uncovered monoclinic ZrO₂ (-111), reaction Zr(CH3COO)2* + CH3COOH(g) → Zr(CH3COO)3* + H* (on O) at a top Zr atom (originally bonded to 6 O), in-plane supercell area: 1.33 nm2 by rev-vdW-DF2//r2SCAN+rVV10 (remark: not checked against measurements; a state may be metastable) -> reaction energy of ligand uptake -1.70 eV